Relaxed structures from a DFT study of Rh on Nb's site at the 1/2⟨111⟩ edge dislocation in Nb (Im-3m)

They can include metastable forms and reference structures, such as a clean host or a free molecule. Learned potentials proposed many of the starting structures, and made any amorphous part.

The defect in the perfect supercell (Nb215Rh), relaxed in PBEsol with the first 40 atoms held:
216
Lattice="22.6749 0 0 11.3375 20.8283 4.0084 0 0 8.0168" pbc="T T T"
Nb 14.172 0 0
Nb 15.117 0 2.672
Nb 15.117 9.257 2.672
Nb 9.448 13.886 2.672
Nb 12.282 13.886 2.672
Nb 15.117 13.886 2.672
Nb 17.951 13.886 2.672
Nb 14.172 2.314 4.008
Nb 14.172 6.943 4.008
Nb 14.172 11.571 4.008
Nb 22.675 16.2 4.008
Nb 25.509 16.2 4.008
Nb 28.344 16.2 4.008
Nb 13.227 0 5.345
Nb 13.227 9.257 5.345
Nb 10.393 13.886 5.345
Nb 13.227 13.886 5.345
Nb 16.061 13.886 5.345
Nb 18.896 13.886 5.345
Nb 24.565 18.514 5.345
Nb 27.399 18.514 5.345
Nb 12.282 11.571 6.681
Nb 15.117 11.571 6.681
Nb 20.785 16.2 6.681
Nb 23.62 16.2 6.681
Nb 26.454 16.2 6.681
Nb 29.288 16.2 6.681
Nb 14.172 9.257 8.017
Nb 11.338 13.886 8.017
Nb 14.172 13.886 8.017
Nb 17.006 13.886 8.017
Nb 25.509 18.514 8.017
Nb 13.227 11.571 9.353
Nb 16.061 11.571 9.353
Nb 21.73 16.2 9.353
Nb 24.565 16.2 9.353
Nb 27.399 16.2 9.353
Nb 30.233 16.2 9.353
Nb 23.62 18.514 10.689
Nb 26.454 18.514 10.689
Nb 8.494 0.009 0.002
Nb 11.334 0.003 0.001
Nb 1.897 2.341 1.322
Nb 4.712 2.329 1.338
Nb 7.541 2.323 1.337
Nb 10.385 2.315 1.341
Nb 13.227 2.315 1.337
Nb 16.063 2.315 1.334
Nb 18.9 2.319 1.333
Nb 21.744 2.323 1.33
Nb 4.713 6.928 1.335
Nb 7.542 6.933 1.336
Nb 10.384 6.941 1.34
Nb 13.226 6.942 1.337
Nb 0.947 0.007 2.676
Nb 3.775 0.02 2.668
Nb 6.615 0 2.681
Nb 9.443 0.004 2.675
Nb 12.278 0.002 2.673
Nb 17.957 0.003 2.67
Nb 20.793 0.005 2.671
Nb 3.766 4.629 2.659
Nb 6.605 4.629 2.664
Nb 9.442 4.628 2.675
Nb 12.279 4.629 2.675
Nb 15.117 4.628 2.671
Nb 17.959 4.63 2.671
Nb 20.803 4.628 2.659
Nb 23.628 4.628 2.655
Nb 23.623 9.25 2.674
Nb 26.45 9.239 2.667
Nb 6.615 9.257 2.676
Nb 9.443 9.253 2.675
Nb 12.277 9.255 2.672
Nb 17.956 9.255 2.67
Nb 20.793 9.253 2.67
Nb 20.786 13.886 2.672
Nb 23.62 13.881 2.674
Nb 2.834 2.329 4.008
Nb 5.65 2.329 4.015
Nb 8.49 2.32 4.012
Nb 11.333 2.316 4.011
Nb 17.011 2.317 4.005
Nb 19.852 2.321 4.004
Nb 22.692 2.328 4.003
Nb 5.651 6.93 4.013
Nb 8.491 6.936 4.012
Nb 11.333 6.941 4.011
Nb 17.011 6.941 4.005
Nb 19.853 6.938 4.005
Nb 22.692 6.929 4.002
Nb 25.509 6.929 4.007
Nb 8.501 11.57 4.008
Nb 11.337 11.571 4.009
Nb 17.007 11.571 4.007
Nb 19.843 11.571 4.007
Nb 22.677 11.566 4.008
Nb 25.509 11.562 4.008
Nb 28.341 11.565 4.007
Nb 11.34 16.203 4.01
Nb 14.173 16.204 4.009
Nb 17.004 16.204 4.007
Nb 19.839 16.203 4.01
Nb 31.18 16.203 4.008
Nb 1.893 0.018 5.348
Nb 4.721 0.008 5.342
Nb 7.551 0.005 5.347
Nb 10.387 0.003 5.347
Nb 16.067 0.003 5.344
Nb 18.9 0.004 5.341
Nb 21.728 0 5.339
Nb 10.385 4.628 5.346
Nb 13.227 4.629 5.345
Nb 16.064 4.628 5.341
Nb 18.901 4.629 5.341
Nb 24.568 9.238 5.348
Nb 7.551 9.252 5.346
Nb 10.387 9.254 5.346
Nb 16.066 9.255 5.344
Nb 18.901 9.254 5.341
Nb 21.729 9.258 5.336
Nb 27.397 9.251 5.339
Nb 7.557 13.886 5.344
Nb 21.731 13.885 5.346
Nb 24.565 13.883 5.346
Nb 27.398 13.881 5.341
Nb 10.395 18.52 5.344
Nb 13.227 18.523 5.345
Nb 16.058 18.525 5.344
Nb 18.892 18.519 5.345
Nb 21.727 18.517 5.345
Nb 30.235 18.516 5.344
Nb 4.714 4.63 5.361
Nb 7.539 4.63 5.358
Nb 21.738 4.629 5.352
Nb 24.576 4.629 5.356
Nb 3.768 2.344 6.695
Nb 6.599 2.323 6.686
Nb 9.443 2.318 6.684
Nb 12.281 2.315 6.682
Nb 15.117 2.315 6.679
Nb 17.959 2.315 6.676
Nb 20.801 2.324 6.679
Nb 23.629 2.33 6.679
Nb 3.771 6.917 6.694
Nb 6.6 6.935 6.686
Nb 9.444 6.938 6.683
Nb 12.281 6.942 6.683
Nb 15.117 6.942 6.679
Nb 17.958 6.943 6.676
Nb 20.802 6.935 6.679
Nb 23.631 6.928 6.678
Nb 6.611 11.565 6.68
Nb 9.447 11.569 6.681
Nb 17.954 11.569 6.681
Nb 20.789 11.567 6.68
Nb 23.623 11.561 6.681
Nb 26.455 11.563 6.679
Nb 9.449 16.2 6.681
Nb 12.284 16.205 6.684
Nb 15.117 16.203 6.679
Nb 17.95 16.201 6.679
Nb 0.011 0.016 8.017
Nb 2.834 0.019 8.016
Nb 5.656 0.019 8.018
Nb 17.01 0.003 8.016
Nb 19.849 0.009 8.016
Rh 2.833 4.628 8.016
Nb 5.636 4.627 8.02
Nb 8.502 4.629 8.021
Nb 11.334 4.628 8.019
Nb 14.172 4.628 8.017
Nb 17.01 4.628 8.014
Nb 19.84 4.628 8.012
Nb 22.705 4.63 8.013
Nb 5.658 9.24 8.015
Nb 8.495 9.248 8.018
Nb 19.849 9.249 8.015
Nb 22.688 9.239 8.015
Nb 25.509 9.238 8.016
Nb 11.333 9.254 8.018
Nb 17.01 9.255 8.016
Nb 8.501 13.883 8.017
Nb 19.843 13.882 8.015
Nb 22.677 13.882 8.018
Nb 25.509 13.881 8.016
Nb 28.341 13.882 8.015
Nb 11.341 18.52 8.017
Nb 14.173 18.524 8.017
Nb 17.004 18.52 8.017
Nb 19.838 18.515 8.018
Nb 22.674 18.515 8.018
Nb 28.345 18.515 8.016
Nb 31.18 18.516 8.017
Nb 18.9 6.939 9.35
Nb 21.743 6.935 9.347
Nb 24.575 6.913 9.337
Nb 16.063 6.942 9.351
Nb 7.556 11.568 9.351
Nb 10.39 11.568 9.353
Nb 18.899 11.569 9.351
Nb 21.735 11.563 9.351
Nb 24.564 11.562 9.354
Nb 27.396 11.561 9.351
Nb 10.394 16.202 9.354
Nb 13.228 16.203 9.355
Nb 16.061 16.205 9.351
Nb 18.895 16.2 9.353
Nb 26.453 13.883 10.687
Nb 29.287 13.883 10.688
Nb 12.285 18.524 10.69
Nb 15.117 18.524 10.688
Nb 17.947 18.523 10.691
Nb 20.782 18.517 10.69
Nb 29.291 18.517 10.689
Nb 32.126 18.517 10.69
